At the r2SCAN+rVV10 level, Ir5 La7 (C2/m, #12) shows a shear modulus of 22 GPa and a Young's modulus of 60 GPa.
At the r2SCAN+rVV10 level, Rh3Te4 (C2/m) shows a shear modulus of 42 GPa and a Young's modulus of 109 GPa.
At the r2SCAN level, moganite-type AlPO4 (P2/c, #13) shows a shear modulus of 24 GPa and a Young's modulus of 53 GPa. In the lab, AlPO4 (berlinite, P3121) shows a shear modulus of 33 GPa (single crystal, 298 K, isotropic average).
At the r2SCAN+rVV10 level, Bi2 Ge2 La5 (Cmce, #64) shows a shear modulus of 16 GPa and a Young's modulus of 42 GPa.
According to r2SCAN, YRhGa3Ge (I4mm) has a shear modulus of 45 GPa and a Young's modulus of 116 GPa.
At the r2SCAN+rVV10 level, Mg4Zr3 (I4/mmm) shows a shear modulus of 35 GPa and a Young's modulus of 87 GPa.
According to r2SCAN, Ca1 Ge2 Li1 Ni2 (P-3m1, #164) has a shear modulus of 45 GPa and a Young's modulus of 113 GPa.
At the r2SCAN level, Ag1 Ga1 Te3 Zn1 (C2221, #20) shows a shear modulus of 20 GPa and a Young's modulus of 53 GPa.
According to r2SCAN+rVV10, B2 Nb3 (P4/mbm, #127) has a shear modulus of 181 GPa and a Young's modulus of 437 GPa.
According to r2SCAN, ordered GeSe0.25S0.75 (P-1, #2) has a shear modulus of 18 GPa and a Young's modulus of 42 GPa.
According to r2SCAN+U+rVV10, CaNi4O8 (R-3m) has a shear modulus of 60 GPa and a Young's modulus of 153 GPa.
According to r2SCAN, Ca1 Co2 Ge2 (I4/mmm, #139) has a shear modulus of 68 GPa and a Young's modulus of 162 GPa.
According to r2SCAN, Sm2Pt9Al3 (C2/c) has a shear modulus of 55 GPa and a Young's modulus of 150 GPa.
At the r2SCAN level, Al1 In3 Mn3 Pd9 (Pm-3m, #221) shows a shear modulus of 31 GPa and a Young's modulus of 87 GPa.
According to r2SCAN+U, Ni1 O2 Zn1 (R-3m, #166) has a shear modulus of 85 GPa and a Young's modulus of 225 GPa.
At the r2SCAN level, Cu2 Sb2 Sr1 (P4/nmm, #129) shows a shear modulus of 23 GPa and a Young's modulus of 61 GPa.